First-principles data

one adsorbed Si atom on an Nb(100) substrate was studied in transition-state theory on RPBE with r²SCAN+rVV10's prefactor (remark: the same calculation in r2SCAN+rVV10 missed its lab check on barriers; the prefactor is assumed, and may be tenfold off), where its rate per path of exchange with a surface atom (25 °C) equals 3.1e-19 s⁻¹, its rate per path of exchange with a surface atom (100 °C) equals 6.3e-13 s⁻¹, its rate per path of exchange with a surface atom (250 °C) equals 1e-05 s⁻¹ and its rate per path of exchange with a surface atom (400 °C) equals 0.098 s⁻¹.